According to r2SCAN, the (010) facet of orthorhombic ZrGaGe (Cmcm) has an adsorption energy of the undissociated H2 molecule with the r²SCAN meta-GGA of -0.28 eV.